Computed values

Q: What does r2SCAN give for Mg8RuZn2 (C2/m)?
A: The closest Mg–Ru contact distance is 2.70 angstrom, the closest Mg–Zn contact distance is 2.76 angstrom and the nearest-neighbour Mg–Mg distance is 2.88 angstrom.

Q: What does r2SCAN give for Sc3MgZn (Cmcm)?
A: The Sc 3d partial density of states at the Fermi level per eV per Sc atom is 1.03 and the Zn 3d partial density of states at the Fermi level per eV per Zn atom is 0.022.

Q: What does r2SCAN+rVV10 give for C11H17NO (C2)?
A: The number of electrons in occupied 2p states per C atom is 2.9, the centre of gravity of the occupied C 2p states with respect to the top of the valence band is -4.76 eV, the number of electrons in occupied 1s states per H atom is 0.7, the centre of gravity of the occupied H 1s states with respect to the top of the valence band is -5.25 eV, the number of electrons in occupied 2p states per O atom is 4.8 and the centre of gravity of the occupied O 2p states with respect to the top of the valence band is -3.45 eV.

Task: estimate the r2SCAN+U result for Mn2CrTi3(PO4)6 (R3).
Answer: net spin moment 0.17 Bohr magnetons per atom

Q: What does r2SCAN give for SiO2 (Ama2)?
A: The energy separation between the two highest valence bands is 0.01 eV.

Q: What does r2SCAN give for Y2RuAg2 (I4/mmm)?
A: The ε2^inter(3 eV) is 10 and the ε2^inter(5 eV) is 6.5.

Q: What does r2SCAN give for Ag4MnSb2S6 (P21/c)?
A: The mean Bader atomic volume of silver is 20.2 Å^3, the mean Bader atomic volume of manganese is 11.8 Å^3, the mean Bader atomic volume of antimony is 22.8 Å^3 and the mean Bader atomic volume of sulfur is 24.0 Å^3.

Q: What does r2SCAN+rVV10 give for C26H32N4O8Zn (P-1)?
A: The formation energy from the elements is -0.34 eV atom⁻¹.

Q: What does r2SCAN+rVV10 give for NbMo2Te6 (C2/m)?
A: The unscreened plasma frequency is 0.51 eV, the square root of the mean-square Fermi velocity is 2.50 ×10⁵ m/s, the ρλ is 497 ×10⁻¹⁶ Ω m², the minimum plasma frequency is 0.18 eV, the Drude plasma energy (maximum over directions) is 0.66 eV and the ρ0λ along the best axis is 311 ×10⁻¹⁶ Ω m².

Q: What does r2SCAN+U give for Pu7GeBr12 (R-3)?
A: The formation energy from the elements is -1.76 eV atom⁻¹.

Task: estimate the r2SCAN result for TeSe (P1).
Answer: bandgap (r2SCAN, SOC not included) 0.66 eV
When Se0.5Te0.5 (alloy, P3121) is measured, the optical gap is 0.75 eV (approximate, nominal composition, optical absorption).

Task: estimate the r2SCAN result for Ca4PtAu (C2/c).
Answer: ε2^inter(3 eV) 2.5 and ε2^inter(5 eV) 4.1